## Cs4PbO4 (space group P21/c)
r2SCAN+rVV10 shifted to the HSE06 gap results
onset of direct absorption at 1 per μm: 3.58 eV
calculated onset above band gap: 0.20 eV
onset of direct absorption at 10 per μm: 3.94 eV
direct absorption at 589 nm: 0.00 per μm
efficiency of an ideal solar cell 0.5 μm thick by direct absorption: 0.9 %

## RbCdAsF6 (space group P312)
r2SCAN shifted to the HSE06 gap results
onset of direct absorption at 1 per μm: 5.67 eV
calculated onset above band gap: 0.05 eV
onset of direct absorption at 10 per μm: 5.67 eV
direct absorption at 589 nm: 0.00 per μm
efficiency of an ideal solar cell 0.5 μm thick by direct absorption: 0.0 %

## C6H6N6O3 (space group P21/m)
r2SCAN+rVV10 shifted to the HSE06 gap results
onset of direct absorption at 1 per μm: 3.38 eV
calculated onset above band gap: 0.11 eV
onset of direct absorption at 10 per μm: 3.60 eV
direct absorption at 589 nm: 0.00 per μm
efficiency of an ideal solar cell 0.5 μm thick by direct absorption: 1.8 %

## ZrTl2I2Cl4 (space group C2/m)
r2SCAN+rVV10 shifted to the HSE06 gap results
onset of direct absorption at 1 per μm: 3.43 eV
calculated onset above band gap: 0.20 eV
onset of direct absorption at 10 per μm: 3.55 eV
direct absorption at 589 nm: 0.00 per μm
efficiency of an ideal solar cell 0.5 μm thick by direct absorption: 1.5 %

## SiO2 (silica) (space group Cc)
r2SCAN shifted to the HSE06 gap results
onset of direct absorption at 1 per μm: 9.20 eV
calculated onset above band gap: 1.70 eV
onset of direct absorption at 10 per μm: 9.56 eV
direct absorption at 589 nm: 0.00 per μm
efficiency of an ideal solar cell 0.5 μm thick by direct absorption: 0.0 %

## AlPdF6 (space group P-1)
r2SCAN shifted to the HSE06 gap results
onset of direct absorption at 1 per μm: 2.95 eV
calculated onset above band gap: 0.03 eV
onset of direct absorption at 10 per μm: 4.01 eV
direct absorption at 589 nm: 0.00 per μm
efficiency of an ideal solar cell 0.5 μm thick by direct absorption: 2.4 %

## Sn2MnCaBr8 (space group P2/m)
r2SCAN+U+rVV10 shifted to the HSE06 gap results
onset of direct absorption at 1 per μm: 3.42 eV
calculated onset above band gap: 0.16 eV
onset of direct absorption at 10 per μm: 3.78 eV
direct absorption at 589 nm: 0.00 per μm
efficiency of an ideal solar cell 0.5 μm thick by direct absorption: 1.6 %

## olivine lithium manganese arsenate
r2SCAN+U shifted to the HSE06 gap results
onset of direct absorption at 1 per μm: 4.29 eV
calculated onset above band gap: 0.53 eV
onset of direct absorption at 10 per μm: 5.79 eV
direct absorption at 589 nm: 0.00 per μm
efficiency of an ideal solar cell 0.5 μm thick by direct absorption: 0.0 %

## C4H6FKN2O6S (space group P-1)
r2SCAN+rVV10 shifted to the HSE06 gap results
onset of direct absorption at 1 per μm: 5.72 eV
calculated onset above band gap: 0.02 eV
onset of direct absorption at 10 per μm: 5.79 eV
direct absorption at 589 nm: 0.00 per μm
efficiency of an ideal solar cell 0.5 μm thick by direct absorption: 0.0 %

## VTi3O8 (space group C222)
r2SCAN+U shifted to the HSE06 gap results
onset of direct absorption at 1 per μm: 2.84 eV
calculated onset above band gap: 0.25 eV
onset of direct absorption at 10 per μm: 4.50 eV
direct absorption at 589 nm: 0.00 per μm
efficiency of an ideal solar cell 0.5 μm thick by direct absorption: 4.7 %

## Sn4OF6 (space group P212121)
r2SCAN shifted to the HSE06 gap results
onset of direct absorption at 1 per μm: 4.46 eV
calculated onset above band gap: 0.52 eV
onset of direct absorption at 10 per μm: 4.57 eV
direct absorption at 589 nm: 0.00 per μm
efficiency of an ideal solar cell 0.5 μm thick by direct absorption: 0.0 %

## Rb2PdF4 (space group P4/mmm)
r2SCAN shifted to the HSE06 gap results
onset of direct absorption at 1 per μm: 6.81 eV
calculated onset above band gap: 2.97 eV
onset of direct absorption at 10 per μm: 6.94 eV
direct absorption at 589 nm: 0.00 per μm
efficiency of an ideal solar cell 0.5 μm thick by direct absorption: 0.0 %

## C3H5N5 (space group P21/c)
r2SCAN+rVV10 shifted to the HSE06 gap results
onset of direct absorption at 1 per μm: 4.93 eV
calculated onset above band gap: 0.00 eV
onset of direct absorption at 10 per μm: 4.96 eV
direct absorption at 589 nm: 0.00 per μm
efficiency of an ideal solar cell 0.5 μm thick by direct absorption: 0.0 %

## SrZrAs2O8 (space group P-3m1)
r2SCAN shifted to the HSE06 gap results
onset of direct absorption at 1 per μm: 6.17 eV
calculated onset above band gap: 0.82 eV
onset of direct absorption at 10 per μm: 6.60 eV
direct absorption at 589 nm: 0.00 per μm
efficiency of an ideal solar cell 0.5 μm thick by direct absorption: 0.0 %

## Na7O2I3 (space group I4/mmm)
r2SCAN shifted to the HSE06 gap results
onset of direct absorption at 1 per μm: 3.61 eV
calculated onset above band gap: 0.06 eV
onset of direct absorption at 10 per μm: 5.09 eV
direct absorption at 589 nm: 0.00 per μm
efficiency of an ideal solar cell 0.5 μm thick by direct absorption: 0.8 %

## Rb2PtC2O6 (space group C2/m)
r2SCAN shifted to the HSE06 gap results
onset of direct absorption at 1 per μm: 4.73 eV
calculated onset above band gap: 1.56 eV
onset of direct absorption at 10 per μm: 6.05 eV
direct absorption at 589 nm: 0.00 per μm
efficiency of an ideal solar cell 0.5 μm thick by direct absorption: 0.2 %

## α-UNa3O4
r2SCAN+U shifted to the HSE06 gap results
onset of direct absorption at 1 per μm: 4.83 eV
calculated onset above band gap: 1.13 eV
onset of direct absorption at 10 per μm: 5.54 eV
direct absorption at 589 nm: 0.00 per μm
efficiency of an ideal solar cell 0.5 μm thick by direct absorption: 0.1 %

## K2ZnZr2F12·6H2O (space group P21/c)
r2SCAN shifted to the HSE06 gap results
onset of direct absorption at 1 per μm: 8.69 eV
calculated onset above band gap: 1.11 eV
onset of direct absorption at 10 per μm: 9.30 eV
direct absorption at 589 nm: 0.00 per μm
efficiency of an ideal solar cell 0.5 μm thick by direct absorption: 0.0 %

## Nb3Y11O24 (space group P1)
r2SCAN shifted to the HSE06 gap results
onset of direct absorption at 1 per μm: 4.88 eV
calculated onset above band gap: 0.07 eV
onset of direct absorption at 10 per μm: 5.32 eV
direct absorption at 589 nm: 0.00 per μm
efficiency of an ideal solar cell 0.5 μm thick by direct absorption: 0.0 %

## CsRe3O6F10 (space group P-1)
r2SCAN shifted to the HSE06 gap results
onset of direct absorption at 1 per μm: 5.27 eV
calculated onset above band gap: 0.29 eV
onset of direct absorption at 10 per μm: 6.01 eV
direct absorption at 589 nm: 0.00 per μm
efficiency of an ideal solar cell 0.5 μm thick by direct absorption: 0.0 %

## C8H24Ge4MnN2S10 (space group I-4)
r2SCAN+rVV10 shifted to the HSE06 gap results
onset of direct absorption at 1 per μm: 3.46 eV
calculated onset above band gap: 0.07 eV
onset of direct absorption at 10 per μm: 4.01 eV
direct absorption at 589 nm: 0.00 per μm
efficiency of an ideal solar cell 0.5 μm thick by direct absorption: 1.0 %

## Mn2SrCs3Br9 (space group P-3m1)
r2SCAN+U+rVV10 shifted to the HSE06 gap results
onset of direct absorption at 1 per μm: 5.06 eV
calculated onset above band gap: 0.22 eV
onset of direct absorption at 10 per μm: 5.16 eV
direct absorption at 589 nm: 0.00 per μm
efficiency of an ideal solar cell 0.5 μm thick by direct absorption: 0.0 %

## YSbO2S (space group P21/m)
r2SCAN shifted to the HSE06 gap results
onset of direct absorption at 1 per μm: 3.57 eV
calculated onset above band gap: 0.75 eV
onset of direct absorption at 10 per μm: 3.83 eV
direct absorption at 589 nm: 0.00 per μm
efficiency of an ideal solar cell 0.5 μm thick by direct absorption: 0.8 %

## FeF4 (iron tetrafluoride) (space group P21/c)
r2SCAN+U+rVV10 shifted to the HSE06 gap results
onset of direct absorption at 1 per μm: 3.44 eV
calculated onset above band gap: 0.27 eV
onset of direct absorption at 10 per μm: 3.93 eV
direct absorption at 589 nm: 0.00 per μm
efficiency of an ideal solar cell 0.5 μm thick by direct absorption: 1.2 %

## OsLi4H6 (space group R-3c)
r2SCAN shifted to the HSE06 gap with spin–orbit coupling results
onset of direct absorption at 1 per μm: 4.10 eV
calculated onset above band gap: 0.37 eV
onset of direct absorption at 10 per μm: 4.70 eV
direct absorption at 589 nm: 0.00 per μm
efficiency of an ideal solar cell 0.5 μm thick by direct absorption: 0.1 %

## Ac3CeK3O8 (space group R-3m)
r2SCAN shifted to the HSE06 gap results
onset of direct absorption at 1 per μm: 4.64 eV
calculated onset above band gap: 0.36 eV
onset of direct absorption at 10 per μm: 4.83 eV
direct absorption at 589 nm: 0.00 per μm
efficiency of an ideal solar cell 0.5 μm thick by direct absorption: 0.0 %

## PdLi2O3 (space group C2/m)
r2SCAN shifted to the HSE06 gap results
onset of direct absorption at 1 per μm: 3.53 eV
calculated onset above band gap: 0.33 eV
onset of direct absorption at 10 per μm: 3.71 eV
direct absorption at 589 nm: 0.00 per μm
efficiency of an ideal solar cell 0.5 μm thick by direct absorption: 1.1 %

## YbCaI4 (space group C2/m)
r2SCAN+rVV10 shifted to the HSE06 gap results
onset of direct absorption at 1 per μm: 3.14 eV
calculated onset above band gap: 0.04 eV
onset of direct absorption at 10 per μm: 3.33 eV
direct absorption at 589 nm: 0.00 per μm
efficiency of an ideal solar cell 0.5 μm thick by direct absorption: 3.2 %

## Ga2MnNa2O6 (space group C2/m)
r2SCAN+U shifted to the HSE06 gap results
onset of direct absorption at 1 per μm: 4.44 eV
calculated onset above band gap: 0.23 eV
onset of direct absorption at 10 per μm: 4.57 eV
direct absorption at 589 nm: 0.00 per μm
efficiency of an ideal solar cell 0.5 μm thick by direct absorption: 0.0 %

## Sn4TiO10 (space group P-1)
r2SCAN shifted to the HSE06 gap results
onset of direct absorption at 1 per μm: 4.41 eV
calculated onset above band gap: 0.70 eV
onset of direct absorption at 10 per μm: 4.79 eV
direct absorption at 589 nm: 0.00 per μm
efficiency of an ideal solar cell 0.5 μm thick by direct absorption: 0.0 %

## ScNaKF5 (space group C2/c)
r2SCAN shifted to the HSE06 gap results
onset of direct absorption at 1 per μm: 8.99 eV
calculated onset above band gap: 0.22 eV
onset of direct absorption at 10 per μm: 9.20 eV
direct absorption at 589 nm: 0.00 per μm
efficiency of an ideal solar cell 0.5 μm thick by direct absorption: 0.0 %

## CdCeCsS3 (space group Cmcm)
r2SCAN+rVV10 shifted to the HSE06 gap results
onset of direct absorption at 1 per μm: 3.48 eV
calculated onset above band gap: 0.03 eV
onset of direct absorption at 10 per μm: 5.55 eV
direct absorption at 589 nm: 0.00 per μm
efficiency of an ideal solar cell 0.5 μm thick by direct absorption: 0.4 %